DFT results

crystal	space group	theory	bulk modulus in the Reuss approximation at 300 K computed with a machine-learned force field [GPa]
Li5Pt6P6	Im-3m, No. 229	a learned potential, Reuss's bound at 300 K, on a structure that the potential relaxed and DFT didn't	96.6
Li4ZnP2	R-3m, No. 166	a learned potential, Reuss's bound at 300 K, on a structure that the potential relaxed and DFT didn't	49.2
ZnCoO2	R-3m, No. 166	a learned potential, Reuss's bound at 300 K, on a structure that the potential relaxed and DFT didn't	186.9
LuMnC2	P63/mmc	a learned potential, Reuss's bound at 300 K, on a structure that the potential relaxed and DFT didn't	151.3